[DFT (r2SCAN)] Hf at the coincidence interface of Cu(111) with Ta-terminated trigonal Ta2N(0001), one solute atom per 0.72 nm², matched at 13:9 surface cells, rotated by 13.9°, Ta2N strained by -1.2% and -1.2% (remark: this method missed its lab check; an idealized interface, with no sites tried inside the Ta2N; the conductor would break within itself first): Rice-Wang change in the work of separation per solute atom (negative if embrittling) (solute on the Ta2N fracture surface) = 0.43 eV, change in the work of separation per area (solute on the Ta2N fracture surface) = 0.10 J/m²
[G0W0@ωB97X-D3(BJ)//ωB97X-D3(BJ)] gaseous CF2=CFCH=CH2, name: 1,1,2-trifluoro-1,3-butadiene: binding energy of occupied level 1 (counted from the highest, with levels of like energy grouped) = 9.3 eV, binding energy of occupied level 2 (counted from the highest, with levels of like energy grouped) = 11.9 eV, binding energy of occupied level 3 (counted from the highest, with levels of like energy grouped) = 13.7 eV, binding energy of occupied level 4 (counted from the highest, with levels of like energy grouped) = 14.8 eV, binding energy of occupied level 5 (counted from the highest, with levels of like energy grouped) = 15.5 eV, binding energy of occupied level 6 (counted from the highest, with levels of like energy grouped) = 16.1 eV
[DFT (r2SCAN)] ordered Hf0.5Zr0.5O2 (P2_1), substitutional Ba impurity at the Hf site, ordered alloy (remark: this charge state isn't settled): distance from the Ba atom to its nearest neighbour, O (charge -1) = 2.32 Å, displacement of the Ba atom from the lattice site (charge -1) = 0.24 Å, distance from the Ba atom to its nearest neighbour, O (charge -2) = 2.32 Å, displacement of the Ba atom from the lattice site (charge -2) = 0.18 Å
[r²SCAN+rVV10//rev-vdW-DF2] dissociation of adsorbed HCl into adsorbed Cl and H on Al-terminated Ni2Al3(10-11) (remark: the same calculation in rev-vdW-DF2 missed its lab check): activation barrier from the adsorbed reactant = 0.01 eV, energy of the transition state relative to the gas-phase reactant = -0.28 eV